Task: estimate the GGA-PBE result for a (0001) slab of sodium molybdenum selenide NaMo₃Se₃ (P6₃/m) (11.2 Å film).
Answer: work function φ 4.51 eV